Calculated properties

We ran ωB97X-D3(BJ) on the transition state for the gas-phase abstraction reaction Al(CH3)2Cl + O → Al(CH2)(CH3)Cl + OH (triplet path) and found that its total spin population on the atoms of the first reactant is 1.39.